[r2SCAN+rVV10 with HSE06 band edges] BaLaAuTeSe2 [#63], tellurium vacancy (V_Te) (remark: further charges may be stable): transition level above valence band (+2/0) = 0.10 eV, transition level below conduction band (+2/0) = 1.66 eV